With r²SCAN, we obtain for SrCu11 in I41/amd an unscreened intraband plasma energy of 5.19 eV, a smallest principal value of unscreened ħω_p of 4.81 eV, a lowest bulk plasmon energy of 7.49 eV, a −ε_1/ε_2 at 633 nm of 1.0, a solar energy absorption of an opaque layer of 25 % and a visible light transmission (VLT) through a 10 nm film of 36 %.
With r²SCAN, we obtain for Y2Pt4ZnSi3 in P-4m2 an unscreened intraband plasma energy of 4.65 eV, a smallest principal value of unscreened ħω_p of 3.36 eV, a lowest bulk plasmon energy of 17.92 eV, a −ε_1/ε_2 at 633 nm of 0.43, a solar energy absorption of an opaque layer of 41 % and a visible light transmission (VLT) through a 10 nm film of 41 %.